DFT results

At the DFT-r2SCAN level, BiVF6 in R-3, #148 (remark: doubtful) shows a c-axis length of 14.76 angstrom. At the rev-vdW-DF2 level, C4Cl3CoO4Ge in R3, #146 (pressure: 0.5 GPa) shows a me* of 2.22 m0. At the r2SCAN+D3(BJ) level, VSnPtSe6 in Cm (no spin) shows a density of states within about 0.4 eV of the Fermi energy of 0.510 states/eV per atom. At the PET-OMat-S (machine-learned potential) level, V5Ru4Co in P4/mmm, #123 ((001) biaxial strain, ε = -1.5%) shows an atomic volume of 13 Å3/atom. At the DFT-r2SCAN level, SrIn in P63/mmc, #194 (remark: doubtful) shows a density of states within about 0.2 eV of the Fermi energy of 0.521 states/eV per atom. At the DFT-r2SCAN level, YLuTa2N4O2 in Fmm2, #42 shows an atomic volume of 12 Å3/atom. According to DFT-r2SCAN, Hf2CN in P4/nmm, #129 has a density of states within about 0.4 eV of the Fermi energy of 0.171 states/eV per atom and an energy relative to the ordered Pmm2 structure of 11.92 meV per atom. At the DFT-PBEsol level, MnFeHfGa2 in I-4m2, #119 (at the lattice parameters of MnFeHfSi2) shows a total magnetic moment per atom of 0.7 μB/atom. At the PET-OMat-S (machine-learned potential) level, ZrTi3Pt4In2Sb2 in C2, #5 shows a minimum optical phonon frequency ω_min at the Γ point (imaginary modes negative) of 76.42 1/cm. According to SevenNet-0+D3(BJ) (machine-learned potential), ZrSb2O6F2 in P-3m1, #164 (remark: without LO-TO splitting) has an ω_max(Γ) of 893 1/cm. According to DFT-r2SCAN, La2Cu2PbSn in P-6m2, #187 ((0001) biaxial strain, ε = +0.8%) has an atomic volume of 26 Å3/atom. According to SevenNet-0 (machine-learned potential), K2SBr3F3 in Fmm2 (remark: doubtful: it relaxed to a cell whose proportions differ from the given one's by over 8%) has an enthalpy of formation of -1.5 eV/atom. At the r2SCAN+D3(BJ) level, In3GaS4 in P3m1 shows an enthalpy of formation of -0.7 eV/atom. At the DFT-HSE06 level, CrGa in P4/nmm, #129 shows a Debye temperature (elastic) of 488.3 K. At the WC level, La3Au3Bi2AsH3 in R3, #146 shows a harmonic average of the effective mass of holes over crystal directions of 0.261 m0. According to SCAN+rVV10, Co4Au5 in I4/mmm, #139 (alternating spin-up and spin-down (001) planes) has a computed energy band gap of 0.0 eV. According to PET-OMAD-S (machine-learned potential), ordered Zn0.5Mg0.5Se in Cm, #8 (chemically ordered, Pm) has an energy relative to the ordered Pmc21 structure of 6.598 meV per atom. According to PBEsol+SOC, MnFePdNi in P2/m (remark: not the ground state) has a total magnetic moment per atom of 1.8 μB/atom. According to SevenNet-0+D3(BJ) (machine-learned potential), C8H6Cl4 in P-1, #2 has an enthalpy of formation of -0.2 eV/atom. According to PET-OMAD-S (machine-learned potential), In2ZnTe2 in P21/m, #11 has an atomic volume of 28 Å3/atom. At the DFT-r2SCAN level, Pb2CdSnS4 in I4/mmm, #139 shows a crystal density of 6.497 g/cm3, a ⟨dNN⟩ of 2.760 angstrom, a lattice parameter a of 5.854 angstrom and a c-axis length of 23.08 angstrom. According to r2SCAN+SOC, Y2LuHf3Ir6 in Immm, #71 has a density of states within about 0.4 eV of the Fermi energy of 0.593 states/eV per atom. At the HSE06+D3(BJ) level, C6H11F6N2P in P21/c, #14 shows a me* of 3.37 m0. According to r2SCAN+D3(BJ), Hf2PtS6 in C2/m (at 6 GPa) has a lattice parameter a of 14.44 angstrom, a unit cell dimension b of 3.545 angstrom, a c-axis length of 6.913 angstrom, a crystal density of 7.176 g/cm3, a ⟨dNN⟩ of 2.444 angstrom and a mean bond length between the Hf site and its 6 nearest neighbours of 2.506 angstrom. At the SCAN level, InGa3BAs5 in R3m, #160 (pressure: 4 GPa) shows a computed energy band gap of 0.0 eV. According to DFT-HSE06, YbTaO4 in I41/amd, #141 has a bulk modulus K of 148 GPa. According to PET-MAD-S 1.6 (machine-learned potential), CsCuF6 in R-3, #148 has a minimum optical phonon frequency ω_min at the Γ point (imaginary modes negative) of 68.50 1/cm. According to DFT-PBEsol, β-NiC2O4 has a computed energy band gap of 0.8 eV. According to DFT-r2SCAN, Sc4PSeS2 in Imma (Imma order with 46% unlike pairs) has an enthalpy of formation of -2.0 eV/atom. According to SevenNet-l3i5 (machine-learned potential), NaMg5 in P6/mmm, #191 (remark: without LO-TO splitting) has an ω_max(Γ) of 236 1/cm. According to HSE06+D3, CHN5O3 in Cc, #9 (-2.4% axial strain along [001] at fixed cross-section) has a ⟨dNN⟩ of 1.221 angstrom, a shortest O–neighbor distance in the first coordination shell of 1.015 angstrom and a longest O–X distance (X = first-shell neighbor) of 1.218 angstrom. At the DFT-r2SCAN level, Al3B2As4Sb in Cm, #8 shows a mean bond length between the Al site and its 4 nearest neighbours of 2.449 angstrom.